First-principles data

wurtzite gallium mononitride, pair made of a cadmium dopant on a gallium site and a fluorine dopant on a nitrogen site, most stable configuration of each charge state by HSE06 hybrid DFT (remark: a charge isn't stable at this strain; not checked against measurements) => ΔE_form (+2% biaxial strain, (001) plane, q = -1, EF at VBM) -493 meV